DFT results

Compound, Space group, System, Functional, Remark, Result
Ga₂Pt₂LuSr, P3̄m1, -, vdW-DF, -, density of electronic states g(E) within roughly 0.2 eV on either side of the Fermi level 0.524 states/eV per atom
BaCuGa, P-6m2, on the lattice of BaPdGa, r2SCAN, -, "density of electronic states g(E) within roughly 0.2 eV on either side of the Fermi level 1.025 states/eV per atom; mean carrier speed at the Fermi energy 3.438 10⁵ m/s; c-axis unscreened plasma energy 3.838 eV; product of resistivity and electron mean free path, averaged over directions 13.79 10⁻¹⁶ Ω m²; in-plane ρλ product 15.88 10⁻¹⁶ Ω m²; product of resistivity and electron mean free path along the c direction 10.91 10⁻¹⁶ Ω m²"
AuCoTe2, P63/mmc, -, LDA, doubtful, density of electronic states g(E) within roughly 0.2 eV on either side of the Fermi level 0.547 states/eV per atom
Ni₂HfSi₂, I4/mmm, under 10 GPa pressure, r2SCAN+rVV10, -, density of electronic states g(E) within roughly 0.2 eV on either side of the Fermi level 0.493 states/eV per atom